Within HSE06, Cu2Li2O3 (Immm, #71) is found to have a calculated minimum direct band gap of 3.97 eV and a density ρ of 4.12 g/cm3.